P replacing Mo at the coincidence heterointerface of the tetragonal polymorph of MoSi$_{2}$, (110) face, and the Ti-terminated (111) face of TiN, one solute per 0.71 nm² of interface, lattice-matched at 4:9 surface cells with a 0.1° twist, mismatch strain of 0.9% and 0.6% taken up by TiN
functional: DFT-r2SCAN
remark: not checked against measurements; an idealized interface, with no sites tried inside the TiN; the conductor would break within itself first
free-surface segregation energy from a substitutional site in bulk MoSi2 (negative if bound) (solute on the TiN fracture surface): -6.54 eV